Calculated properties

orthorhombic La6SbS4 [#63] was studied in r2SCAN+rVV10, where its ΔH_f equals -2.04 eV per atom.